Computed values

## rhombohedral Sb2Te3
r2SCAN+rVV10 results
calculated E_P at the smallest direct gap: 0.62 eV

## wurtzite-derived Zn2PN3, gap: HSE06, wavelength: 589, thickness: 500
DFT-r2SCAN results
calculated E_P at the smallest direct gap: 2.26 eV